Crystal & Case & Theory & Remark & Result \\
\hline
gaseous Al(C11H24N3)3 (C11H24N3 has SMILES CCN(CC)C(=NC(C)C)[N-]C(C)C) & from the crystal with space group C2/c, 2 formula units per primitive cell, hypothetical packing copied from the In analogue & rev-vdW-DF2 & - & dipole moment 0.03 D; mean Al-N bond length 2.040 Å \\
pair of neutral Nb and Sb atoms in vacuum & lowest state identified, negative values mean the antimony end is negative & scalar-relativistic r²SCAN & - & dipole moment (0.8 Å apart) -4.53 D; dipole moment (0.9 Å apart) -4.87 D; dipole moment (1 Å apart) -4.91 D; dipole moment (1.1 Å apart) -4.42 D; dipole moment (1.2 Å apart) -3.64 D; dipole moment (1.3 Å apart) -0.90 D \\
gaseous PMe2(NEt2) & name: (diethylamino)dimethylphosphine & ωB97M-V without VV10//ωB97X-D3(BJ) & - & dipole moment 1.33 D \\
gaseous Mg(acac)2(NCMe) & NCMe: acetonitrile, acac: acetylacetonato & PBE0-D3(BJ) & - & dipole moment 6.24 D; HOMO energy -5.96 eV; theoretical HOMO-LUMO gap 5.34 eV; zero-point energy 715.7 kJ/mol; standard entropy at 298 K 677 J/(mol K); harmonic wavenumber of the strongest infrared band 1666 cm-1 \\
gaseous Ta(NtBu)Cl & name: (tert-butylimido)chlorotantalum & ωB97M-V without VV10//ωB97X-D3(BJ) & spin-contaminated & dipole moment 1.23 D \\
gaseous BMe(NH3) & name: ammine(methyl)boron & ωB97M-V without VV10//ωB97X-D3(BJ) & - & dipole moment 5.38 D \\
pair of neutral Mg and Zn atoms in vacuum & lowest state identified, negative values mean the zinc end is negative & scalar-relativistic r²SCAN & - & dipole moment (1.1 Å apart) -0.42 D; dipole moment (1.2 Å apart) -0.41 D; dipole moment (1.3 Å apart) -0.42 D; dipole moment (1.4 Å apart) -0.44 D; dipole moment (1.5 Å apart) -0.47 D; dipole moment (1.6 Å apart) -0.51 D \\
gaseous [Hf(vinyl)4]2 & - & PBE0-D3(BJ) & - & dipole moment 1.19 D; HOMO energy -6.88 eV; theoretical HOMO-LUMO gap 4.98 eV; zero-point energy 866.1 kJ/mol; standard entropy at 298 K 773 J/(mol K); harmonic wavenumber of the strongest infrared band 3095 cm-1 \\
pair of neutral Co and Sb atoms in vacuum & lowest state identified, negative values mean the antimony end is negative & scalar-relativistic r²SCAN & - & dipole moment (1.3 Å apart) -0.16 D; dipole moment (1.4 Å apart) 0.12 D; dipole moment (1.5 Å apart) -0.32 D; dipole moment (1.6 Å apart) -0.96 D; dipole moment (1.8 Å apart) -1.45 D; dipole moment (2 Å apart) -1.85 D \\
an isolated pair of neutral Fe and Lu atoms & lowest electronic state found, positive if the Lu end is positive & scalar-relativistic r²SCAN & - & dipole moment (0.3 Å apart) 0.00 D; dipole moment (0.35 Å apart) 0.67 D; dipole moment (0.4 Å apart) 0.15 D; dipole moment (0.45 Å apart) -1.80 D; dipole moment (0.5 Å apart) 0.19 D; dipole moment (0.6 Å apart) 0.81 D \\
gaseous TaPhF4 & - & PBE0-D3(BJ) & - & dipole moment 3.02 D; HOMO energy -7.92 eV; theoretical HOMO-LUMO gap 5.63 eV; zero-point energy 262.1 kJ/mol; standard entropy at 298 K 441 J/(mol K); harmonic wavenumber of the strongest infrared band 647 cm-1 \\
gaseous Sn(OH)(acac) & name: (acetylacetonato)(hydroxo)tin & ωB97M-V without VV10//ωB97X-D3(BJ) & - & dipole moment 3.93 D \\
gaseous TeH(NHMe) & name: hydrido(methylamido)tellurium & ωB97M-V without VV10//ωB97X-D3(BJ) & - & dipole moment 1.16 D \\
gaseous BCl2(OSiH3) & name: dichloro(siloxy)borane & ωB97M-V without VV10//ωB97X-D3(BJ) & - & dipole moment 1.70 D \\
gaseous RuH(NH2)Cl2(CO)2 & - & ωB97X-D3(BJ) & - & dipole moment 5.66 D \\
gaseous CoH(CO)4 & - & PBE0-D3(BJ) & - & dipole moment 0.28 D; HOMO energy -7.67 eV; theoretical HOMO-LUMO gap 6.71 eV; zero-point energy 109.7 kJ/mol; standard entropy at 298 K 398 J/(mol K); harmonic wavenumber of the strongest infrared band 2136 cm-1 \\
gaseous Zn(acac)2(OMe2) & acac: acetylacetonato & PBE0-D3(BJ) & - & dipole moment 1.45 D; HOMO energy -6.41 eV; theoretical HOMO-LUMO gap 5.37 eV; zero-point energy 805.8 kJ/mol; standard entropy at 298 K 675 J/(mol K); harmonic wavenumber of the strongest infrared band 1652 cm-1 \\
gaseous Mo(SiHCl2)Cl3 & - & ωB97X-D3(BJ) & - & dipole moment 1.67 D \\
gaseous OsO4 & name: osmium tetroxide & ωB97M-V without VV10//ωB97X-D3(BJ) & - & dipole moment 0.00 D; mean static electronic polarizability 7.20 Å³ \\
gaseous Si(CH2SiMe3)(NMe2)3 & - & PBE0-D3(BJ) & - & dipole moment 0.47 D; HOMO energy -5.71 eV; theoretical HOMO-LUMO gap 5.41 eV; zero-point energy 1018.9 kJ/mol; standard entropy at 298 K 658 J/(mol K); harmonic wavenumber of the strongest infrared band 1019 cm-1 \\
pair of neutral Se and Sr atoms in vacuum & lowest state identified, negative values mean the strontium end is negative & scalar-relativistic r²SCAN & - & dipole moment (0.3 Å apart) -0.40 D; dipole moment (0.35 Å apart) -3.18 D; dipole moment (0.4 Å apart) 1.38 D; dipole moment (0.45 Å apart) 1.65 D; dipole moment (0.5 Å apart) 1.40 D; dipole moment (0.6 Å apart) 2.18 D \\
gaseous SiHEt2 & name: diethylhydridosilicon & ωB97M-V without VV10//ωB97X-D3(BJ) & - & dipole moment 0.91 D \\
gaseous SnBr2 & name: tin dibromide & ωB97M-V without VV10//ωB97X-D3(BJ) & - & dipole moment 2.94 D \\
gaseous RhI3 & name: rhodium triiodide & ωB97M-V without VV10//ωB97X-D3(BJ) & a ground state's spin is unsure & dipole moment 1.59 D \\